Computed values

Within CHGNet 0.3.0 (machine-learned potential), zincblende aluminum monophosphide in F-43m is found to have a bulk modulus B of 94 GPa. In the lab, it shows a bulk modulus of 95 GPa.

I_{S} in orthorhombic AlPS4 (aluminium thiophosphate) in I222 (I doping level: 4.17%) was studied in optB88-vdW, where its largest on-site spin moment equals 0.315 μB.

Within PW91, monoclinic ordered Sn0.5GeSi1.5N4 in C2 is found to have a theoretical maximum gap around the Fermi energy of 2.364 eV and a theoretical E_gap (HOMO-LUMO) of 2.364 eV.

Sb substituting for Se in Cd3Se2Te in Cmc21 (1 in 12) was studied in r2SCAN, where its cell spin magnetic moment equals 1 μB and its largest on-site spin moment equals 0.193 μB.

A (11-20) slab of trigonal Ga2AlPAs2 in P3m1 (d_slab = 7.9 Å) was studied in PBE, where its theoretical minimum vertical band gap equals 1.471 eV.

Within PBEsol, Ga_{Si} in monoclinic ordered Ge0.75Si0.25O2 in C2/m (site fraction 1/4) is found to have a substitutional energy of 4.2 eV.

A sheet of W2MoTe4Se2 was studied in HSE06@PBE, where its conduction band minimum below the vacuum level equals 3.4 eV.

Within PBE, orthorhombic Ba2LaAg3O7 in Pmmm is found to have a lattice parameter a of 4.054 Å, a b-axis lattice constant of 4.225 Å and a cell length c of 12.47 Å.

Within LDA, a sheet of GaB3N3As in Cm (1 layer) is found to have a reciprocal of the direction-averaged inverse hole effective mass of 0.263 mₑ.

A neutral Re vacancy in Re2Al in I4/mmm (27-atom cell) was studied in PBEsol, where its electronic DOS in a window of about ±0.4 eV centered on the Fermi energy equals 0.478 states/eV per atom.

Within PBE, a (0001) slab of rh-diindium trioxide (d_slab = 4.9 Å) is found to have a surface energy of 1.1 J m⁻².

Within revPBE+D3, the (110) surface of zinc-blende GaAs in F-43m (8.2 Å film) is found to have an ionization potential of 4.8 eV. Measurements on the (110) surface of GaAs (F-43m) find an ionisation energy of 5.47 eV ((110) face, 300 K, photoelectric threshold).